Calculated properties

Ca2ZnGe (calcium zinc germanide) (P2_1/m, monoclinic) / DFT (r2SCAN) / elastic constant (C46) -1.1 GPa